We ran DD-r2SCAN on Na_{Ga} in alpha-GaN (spin state with total moment 2 μB for defect charge 0 and 1 μB for defect charge -1) (remark: such values missed their lab check) and found that its emission width at 0 K (electron capture at charge 0) is 0.40 eV and its emission width at 0 K (hole capture at charge -1) is 0.34 eV.

We ran HISS on P_{Si} in beta-Si₃N₄ (spin state with total moment 1 μB for defect charge -2 and 0 μB for defect charge -3) (remark: it has rearranged away from the named sites; one charge is never the lowest (negative U); such values missed their lab check) and found that its emission width at 0 K (hole capture at charge -3) is 0.68 eV.

When Moᵢ in 4H-SiC (spin state with total moment 1 μB for defect charge +1 and 0 μB for defect charge 0) is calculated with DFT-r2SCAN (remark: such values missed their lab check), the emission width at 0 K (electron capture at charge +1) is 0.34 eV and the emission width at 0 K (hole capture at charge 0) is 0.37 eV.

When Nᵢ in Si-I (net spin moment: 1 μB for charge 0, 0 μB for charge -1, metastable defect configuration for charge 0) is calculated with DFT-r2SCAN (remark: such values missed their lab check), the emission width at 0 K (electron capture at charge 0) is 0.09 eV.

We ran DD-r2SCAN on P_{Si} in low quartz (SiO₂) (net spin moment: 1 μB for charge 0, 0 μB for charge -1, metastable defect configuration for charge -1) (remark: one charge is never the lowest (negative U); such values missed their lab check) and found that its emission width at 0 K (hole capture at charge -1) is 0.79 eV.

We ran DFT-r2SCAN on Ga on As's site in CuAu-I ordered InGaAs2 (P-4m2) (net spin 0 μB at charge 0 and 1 μB at charge -1) (remark: one charge would lose its carrier to a band; such values missed their lab check) and found that its emission width at 0 K (hole capture at charge -1) is 0.09 eV.

We ran DFT-HSE06 on interstitial H next to interstitial N in monoclinic HfO2 (P21/c) (net spin 0 μB at charge +2 and 1 μB at charge +1, in a metastable form at charge +1) (remark: one charge is never the lowest (negative U); the host also self-traps holes; such values missed their lab check) and found that its emission width at 0 K (hole capture at charge +1) is 0.54 eV.

When As_{O} in β-Ga₂O₃ (on O bonded to 3 Ga at 1.87 Å on average, magnetization 1 μB per cell at charge +2 and 0 μB per cell at charge +1, not the lowest-energy form at charge +2) is calculated with DD-r2SCAN (remark: one charge is never the lowest (negative U); such values missed their lab check), the emission width at 0 K (electron capture at charge +2) is 0.57 eV.